First-principles data

With rev-vdW-DF2, we obtain for solid Mo(C5H8N2)(CO)5 (C5H8N2 has SMILES Cn1[c-][n+](C)cc1) (molecular crystal, space group Cc, 4 formula units per primitive cell, hypothetical packing copied from the Cr analogue) (remark: this method missed its lab check on differences between like compounds; probably too high, as the crystal has no thermal expansion or disorder) a ΔS_sub(298 K, 1 bar) of 245 J/(mol K).

Calculations on the sublimation 1/2 Os2(C5Me5)2H4(s) → OsC10H17(g) (molecular crystal, space group P2/c, 2 formula units per primitive cell) with rev-vdW-DF2 (remark: this method missed its lab check on differences between like compounds; probably too high, as the crystal has no thermal expansion or disorder; a very soft mode may overstate the entropy and pressure) yield a ΔS_sub(298 K, 1 bar) of 227 J/(mol K).